First-principles data

* ordered In0.25Al0.75N (Amm2, No. 38), -1.5% biaxial strain parallel to (001): r2SCAN (remark: without LO-TO splitting) ω_max(Γ) 773 cm-1